Simulation summary

compound & symmetry & system & functional & result \\
\hline
ScBeB & P63/mmc & - & DFT-r2SCAN & modulus of rigidity 107.9 GPa; Young's modulus 255 GPa \\
Ba2CoFeO5 & Pma2 & - & the learned potential PET-OMATPES, at its own relaxed structure and not DFT's & mean atomic volume of the MLFF-optimized structure 14.21 Å³/atom; formation energy from a machine learning potential at its own optimized geometries -2.142 eV atom⁻¹; MLIP energy above competing phases (MLIP-relaxed structures) 48 meV per atom \\
NiCrO2 & R-3m & - & r²SCAN+U & bulk elastic modulus 176 GPa \\
Na6(SO4)2ClF & Fm-3m & - & DFT-r2SCAN & magnetization M 0.00 μB per atom \\
Rb2KNaS4 & C2 & - & GW (G0W0 from HSE06) & computed band gap Eg 4.56 eV \\
NaCl-type barium polonide & - & - & HSEsol & computed band gap Eg 1.95 eV \\
CsAs4O6Cl & R-3m & - & r²SCAN+rVV10 & mass density 3.59 g/cc; energy above the convex hull of competing phases 73 meV per atom; cohesive energy (E_coh) 4.04 eV atom⁻¹ \\
Th4Ni3Ir & P21/m & spin polarization neglected & DFT-r2SCAN & atomic volume 22.0 Å³/atom \\